DFT results

Ti3InO in Cmmm
functional: MACE-MPA-0 (machine-learned potential)
remark: without LO-TO splitting
highest phonon wavenumber at q = 0 (without LO–TO splitting): 483 cm-1

L12 Ni3Co in Pm-3m
functional: HISS
remark: without LO-TO splitting
highest phonon wavenumber at q = 0 (without LO–TO splitting): 316 cm-1

orthorhombic Cu3Ge
functional: PET-OMAD-S (machine-learned potential)
remark: without LO-TO splitting
highest phonon wavenumber at q = 0 (without LO–TO splitting): 230 cm-1

Ca4PBiBr2 in P2/m
functional: PBEsol
remark: without LO-TO splitting
highest phonon wavenumber at q = 0 (without LO–TO splitting): 251 cm-1

BaAgAuF6 in C2, sheared by +2.25% between the [001] and [010] axes
functional: PBEsol
remark: without LO-TO splitting
highest phonon wavenumber at q = 0 (without LO–TO splitting): 589 cm-1

ZnHgTe2 in P3m1, +3% (11-20) biaxial strain
functional: Stillinger-Weber (force field)
remark: without LO-TO splitting
highest phonon wavenumber at q = 0 (without LO–TO splitting): 262 cm-1

Cs2Al2P2S in C2/m, under biaxial strain of +2% in the (001) plane, other dimensions fixed
functional: PBEsol
remark: without LO-TO splitting
highest phonon wavenumber at q = 0 (without LO–TO splitting): 412 cm-1

In3Al2P3As2 in Imm2, +2% biaxial strain in the (001) plane
functional: r²SCAN
remark: without LO-TO splitting
highest phonon wavenumber at q = 0 (without LO–TO splitting): 401 cm-1

MgCdPb2P4 in I-4
functional: PBEsol
remark: without LO-TO splitting
highest phonon wavenumber at q = 0 (without LO–TO splitting): 352 cm-1

V4GaSiN2 in P-6m2
functional: PBEsol
remark: without LO-TO splitting
highest phonon wavenumber at q = 0 (without LO–TO splitting): 623 cm-1

Heusler ZrPd2Al in Fm-3m, +2% (001) biaxial strain
functional: MACE-MPA-0 (machine-learned potential)
remark: without LO-TO splitting
highest phonon wavenumber at q = 0 (without LO–TO splitting): 235 cm-1

NbIrCuAl in F-43m
functional: HISS
remark: without LO-TO splitting
highest phonon wavenumber at q = 0 (without LO–TO splitting): 295 cm-1

TiRh5 in Cmmm, ε_[001] = -2%, uniaxial
functional: r²SCAN
remark: without LO-TO splitting
highest phonon wavenumber at q = 0 (without LO–TO splitting): 258 cm-1

NiAs-type ScTe in P63/mmc, -2% (11-20) biaxial strain
functional: PBEsol
remark: without LO-TO splitting
highest phonon wavenumber at q = 0 (without LO–TO splitting): 240 cm-1

Zr4Mo4Al3Ga in Amm2, +1.2% (001) biaxial strain
functional: PBEsol
remark: without LO-TO splitting
highest phonon wavenumber at q = 0 (without LO–TO splitting): 357 cm-1

Ba3HfZrTiO9 in P3m1, -1% biaxial strain in the (0001) plane
functional: HSE06
remark: without LO-TO splitting
highest phonon wavenumber at q = 0 (without LO–TO splitting): 815 cm-1

pyrite-type CdO2
functional: r2SCAN+D3(BJ)
remark: without LO-TO splitting
highest phonon wavenumber at q = 0 (without LO–TO splitting): 879 cm-1

LuYO3 in P21/m, constrained to the LaYO3 lattice
functional: PBEsol
remark: without LO-TO splitting
highest phonon wavenumber at q = 0 (without LO–TO splitting): 545 cm-1

Rh3Pt3Au2Zn4 in I4/mmm, ε_[001] = -1.6%, uniaxial
functional: PBEsol
remark: without LO-TO splitting
highest phonon wavenumber at q = 0 (without LO–TO splitting): 245 cm-1

Sc6CuAuIn4 in I4/mmm, -1.5% (001) biaxial strain
functional: PBEsol
remark: without LO-TO splitting
highest phonon wavenumber at q = 0 (without LO–TO splitting): 254 cm-1

CsAlSe3 in Cc, +0.8% (001) biaxial strain
functional: PET-OMAD-S (machine-learned potential)
remark: without LO-TO splitting
highest phonon wavenumber at q = 0 (without LO–TO splitting): 393 cm-1

W2Si in I4/mcm
functional: PBEsol
remark: without LO-TO splitting
highest phonon wavenumber at q = 0 (without LO–TO splitting): 499 cm-1

MgAg2PbS4 in P-42m
functional: PBEsol
remark: without LO-TO splitting
highest phonon wavenumber at q = 0 (without LO–TO splitting): 332 cm-1

MgScTa in P3m1
functional: HSE06
remark: without LO-TO splitting
highest phonon wavenumber at q = 0 (without LO–TO splitting): 267 cm-1

YZn in Cmcm, constrained to the YAl lattice
functional: HSE06
remark: doubtful: it relaxed to a cell whose proportions differ from the given one's by over 8%; without LO-TO splitting
highest phonon wavenumber at q = 0 (without LO–TO splitting): 167 cm-1

In2Al2NSb3 in Pmm2
functional: PBEsol
remark: without LO-TO splitting
highest phonon wavenumber at q = 0 (without LO–TO splitting): 364 cm-1

Ti2AgAl3 in Cmmm, +1.5% (010) biaxial strain
functional: HSE12
remark: without LO-TO splitting
highest phonon wavenumber at q = 0 (without LO–TO splitting): 326 cm-1

Zn5S2Se3 in Imm2, ε_[010] = +1.2%, uniaxial
functional: PBEsol
remark: without LO-TO splitting
highest phonon wavenumber at q = 0 (without LO–TO splitting): 322 cm-1

Na2AgAuS2 in P-6m2
functional: r²SCAN
remark: without LO-TO splitting
highest phonon wavenumber at q = 0 (without LO–TO splitting): 223 cm-1

Nb2W2CN3 in P3m1
functional: PBEsol
remark: without LO-TO splitting
highest phonon wavenumber at q = 0 (without LO–TO splitting): 717 cm-1

Y3CuAl3Sn2 in P-62m
functional: HSE06
remark: without LO-TO splitting
highest phonon wavenumber at q = 0 (without LO–TO splitting): 293 cm-1

Al3Zn2Sn in P4/mmm
functional: HSE06
remark: without LO-TO splitting
highest phonon wavenumber at q = 0 (without LO–TO splitting): 223 cm-1